Calculated properties

| Formula | Symmetry | System | Functional | Remark | Result |
|---|---|---|---|---|---|
| ZnAg2Ba2O2Se2 | Cmce | - | HSE06 + spin-orbit coupling | - | undoped conductivity over relaxation time (a, 900 K) 2.4e-05 ×10¹⁸ per Ω m s; undoped conductivity over relaxation time (b, 900 K) 3.4e-05 ×10¹⁸ per Ω m s; undoped conductivity over relaxation time (c, 900 K) 3.4e-05 ×10¹⁸ per Ω m s |
| Mn3Ti2Si | P63/mmc | - | r2SCAN meta-GGA | - | Curie Weiss temperature -412 K |
| InCoTi | Cmcm | - | r2SCAN + spin-orbit coupling | - | magnetic anisotropy constant 0.012 MJ/m³; magnetic anisotropy energy 0.0037 meV per magnetic atom |
| ordered CaHf0.5Ti0.5O3 | P21/c | - | GW (G₀W₀@r2SCAN) | - | calculated least direct gap 4.98 eV; calculated band gap with spin-orbit coupling 4.96 eV; calculated least direct gap with spin-orbit coupling 4.96 eV |
| Pd6Cu2Au | Fmmm | - | r2SCAN meta-GGA | - | field gradient Vzz (Au) 4.58 ×10²¹ V/m²; field gradient's asymmetry (Au) 0.78 |
| AgC2N3 | P3121 | hole transport | r2SCAN + spin-orbit coupling | - | Seebeck coefficient at 900 K (doping 1e+18 per cm³) 859 μV/K; Seebeck coefficient at 900 K (doping 1e+19 per cm³) 661 μV/K; Seebeck coefficient at 900 K (doping 1e+20 per cm³) 463 μV/K; Seebeck coefficient at 900 K (doping 1e+21 per cm³) 266 μV/K |
| MoV2NbTe8 | Pmm2 | - | r2SCAN+rVV10 | - | elastic constant (C22) 29.2 GPa; elastic constant (C23) 19.0 GPa |
| MgSr2P2 | Cmc21 | - | HSE06 + spin-orbit coupling | - | undoped Seebeck coefficient (900 K) -579 μV/K |
| AuPtBa2As2 | P-6m2 | - | r2SCAN+rVV10 | - | quadrupole coupling size (Au) 566 MHz; highest NQR line (Au) 283 MHz |
| ScBa2O4 | I4/mmm | - | r2SCAN meta-GGA | - | spin wave stiffness 771 meV Å²; exchange stiffness 2.7 pJ/m |
| amorphous Fe73P14B8Si5 | - | - | r2SCAN meta-GGA | a learned potential made the glass | Young's modulus 151.657 GPa |
| RhNi3V | Cm | - | r2SCAN + spin-orbit coupling | - | magnetic anisotropy constant 0.45 MJ/m³; magnetic anisotropy energy 0.054 meV per magnetic atom; magnetic anisotropy field 3.3 T; magnetic hardness parameter 2.23; bound on the energy product 23 kJ/m³ |